Simulation summary

IrO2 [No. 136], Mo dopant on an Ir site by r2SCAN → partial charge on molybdenum from Bader analysis 2.51 e, Mo magnetic moment 0.99 μB, V_rel 2.0 Å3, nearest Mo–O separation 1.95 Å